Simulation summary

Q: What does r²SCAN + transition-state theory give for H interstitial in amorphous In-Ga-Zn-O (In:Ga:Zn = 1:3:2) (simulation cell of 168 atoms, sample ID 1) (remark: a learned potential made the glass; not checked against measurements)?
A: The H/D diffusivity ratio, DH/DD, at 100 °C is 2.4 and the H/D diffusivity ratio, DH/DD, at 200 °C is 1.9.

Task: estimate the r²SCAN + transition-state theory result for H interstitial in amorphous In-Al-Zn-O (In:Al:Zn = 3:1:2) (simulation cell of 154 atoms, sample ID 2) (remark: a learned potential made the glass; not checked against measurements).
Answer: H/D diffusivity ratio, DH/DD, at 100 °C 1.3, H/D diffusivity ratio, DH/DD, at 200 °C 1.3, H/D diffusivity ratio, DH/DD, at 300 °C 1.3 and H/D diffusivity ratio, DH/DD, at 400 °C 1.3

Task: estimate the r²SCAN + transition-state theory result for H interstitial in amorphous In-W-Zn-O (In:W:Zn = 3:1:2) (simulation cell of 155 atoms, sample ID 6) (remark: a learned potential made the glass; not checked against measurements).
Answer: H/D diffusivity ratio, DH/DD, at 100 °C 1.4, H/D diffusivity ratio, DH/DD, at 200 °C 1.4, H/D diffusivity ratio, DH/DD, at 300 °C 1.4 and H/D diffusivity ratio, DH/DD, at 400 °C 1.4